First-principles data

crystal, case, method, remark, "E_sol (α-cristobalite in, m-HfO2 out) [eV per Si]"
unsupported (111) nanosheet comprising 6 cationic layers of orthorhombic Pca21-HfO2, "polar axis c, with 1 × (OH⁻ added on the positive face and H⁺ added on the negative face), doped with 1 Si for Hf per 45 Å² cell, dopants in the outermost cation layer at the polarization's negative face", LDA on r2SCAN+rVV10 geometries, not checked against measurements; includes a lasting rearrangement of the host, 0.558